First-principles data

At the HSE06 level, the complex formed by a Co interstitial and substitutional B (Co_{i}–B_{Si}) in Si (charge 0, spin 1, about C3v symmetry, nucleus: Si with 1 B at 2.09 Å and 3 Si at 2.39 Å, 4.26 Å from the atom with the most spin) (remark: the isotropic part lacks core polarization) shows a smallest-magnitude principal value of the ²⁹Si hyperfine tensor of 3.86 MHz, a ²⁹Si hyperfine parameter A2 (principal values ordered by magnitude) of 4.42 MHz and a largest-magnitude principal component of A(²⁹Si) of 4.42 MHz.